DFT results

- Si-H cleavage reaction between the OH⁻ anion and the native oxide layer on Si in aqueous media (cluster model: Si(OSiH3)3-H), plus 3 explicit H2O, etchant conc. 1 M, proceeding associatively: ωB97M-V/SMD//B3LYP-D4 (remark: this method missed its lab check) gas-phase electronic part of the Gibbs energy barrier at 25 °C -66.8 kJ/mol, continuum solvation part of the Gibbs energy barrier at 25 °C 47.7 kJ/mol, zero-point part of the Gibbs energy barrier at 25 °C 6.1 kJ/mol, thermal enthalpy part of the Gibbs energy barrier at 25 °C -1.6 kJ/mol, entropic (-TΔS) part of the Gibbs energy barrier at 25 °C 60.8 kJ/mol
- Ta(NH)Cl5 adsorbed on N-terminated ε-TaN(10-11): RPBE//rev-vdW-DF2 (remark: the same calculation in rev-vdW-DF2 missed its lab check) formation energy (against Ta(s), HCl(g), NH3(g) and H2(g)) -5.98 eV
- wurtzite Al0.75Sc0.25N doped with 2.08% La on the cation sites, fully relaxed Al35Sc12LaN48 supercell, one special quasi-random structure: r²SCAN+rVV10 (remark: this method missed its lab check) electromechanical coupling kt² 15.1 %
- gas-phase dissociative ionization e⁻ + GaMePh → GaPh + CH3⁺ + 2 e⁻: ωB97M-V//ωB97X-D3(BJ) (remark: not checked against measurements) thermochemical threshold energy at 0 K 11.10 eV
- homolytic Mn–allyl bond cleavage in gas-phase Mn(allyl): PBE0-D3(BJ)//ωB97X-D3(BJ) (remark: not checked against measurements) bond dissociation energy at 0 K 1.28 eV
- amorphous In-Zn mixed oxide with a molar In-to-Zn ratio of 5:1, In atom (bonded to 4 O at 2.07 to 2.13 Å), quenched, defect-free, sample ID 2: HSE06 on r²SCAN geometries (remark: such values missed their lab check, which had only other elements; a learned potential made the glass) quadrupole coupling C_Q of ¹¹⁵In 141 MHz
- Ir(CH2CHCCH2)Cp adsorbed on Ir(111): rev-vdW-DF2 net Bader charge on the adsorbate 0.04 e, work function change on adsorption (one adsorbate per 1.61 nm²) -1.28 eV, highest harmonic wavenumber of the adsorbate 3159 cm-1
- wurtzite CdSe (No. 186), point defect N_i: r²SCAN+rVV10 with HSE06 band edges (remark: a lower state may be missing; spin-orbit coupling matters here, and is left out; a charge may not be stable) transition level above valence band (0/-1) 1.47 eV, transition level below conduction band (0/-1) 0.11 eV
- (0001) surface of α-quartz (SiO2) with 9.7 geminal silanol groups per nm², surface O atom (bonded to H and Si, and to Hf of the adsorbate; donating an H bond to O; 0.1 Å above the adsorbate-free surface's top heavy atom) beside the adsorbed product of the step O-H* + HfCl4 → O-HfCl3* + HCl, coverage = 0.70/nm2: r²SCAN+rVV10 (remark: the product may have lower forms) bond length O-H 0.99 Å, bond length O-Si 1.67 Å, bond length O-Hf (to the adsorbate) 2.28 Å, hydrogen-bond length from H to its acceptor (donated to O) 1.87 Å
- anatase TiO2, nearest-neighbor Al_Ti–V_O pair, most stable geometry for each charge state: r2SCAN meta-GGA (remark: the supercell may bias an open shell's anisotropy; not checked against measurements) slope of the formation energy with tensile biaxial strain in the (001) plane (charge +2, Fermi level at the valence band top) 20 meV/%, slope of the formation energy with tensile strain under uniaxial stress along [100] (charge +2, Fermi level at the valence band top, minimum over orientations) -49 meV/%, slope of the formation energy with tensile strain under uniaxial stress along [100] (charge +2, Fermi level at the valence band top, maximum over orientations) 65 meV/%
- gas-phase reaction Ir(CH2CHCH2)(CO)3 + HCl → IrCl(CO)3 + CH3CHCH2: ωB97X-D3(BJ) Ir-C distance (reacting bond in the first reactant) 2.13 Å, Ir-C Mayer bond order (reacting bond in the first reactant) 1.79, Hirshfeld charge on the Ir in the first reactant 0.07 e, H-Cl distance (reacting bond in the second reactant) 1.28 Å, H-Cl Mayer bond order (reacting bond in the second reactant) 0.99
- the reaction 1/2 [RhCl(CO)2]2(g) + 4/3 SiH3CH3(g) → RhSi(s) + 1/3 SiHCl3(g) + 2 CO(g) + 11/6 H2(g) + 4/3 CH3(g): RPBE//rev-vdW-DF2 (remark: this method missed its lab check, putting depositions too far uphill) electronic reaction energy 2.10 eV, reaction free energy with each gas at 1 bar (200 °C) -0.48 eV, reaction free energy with each gas at 1 bar (300 °C) -0.94 eV, reaction free energy with each gas at 1 bar (400 °C) -1.41 eV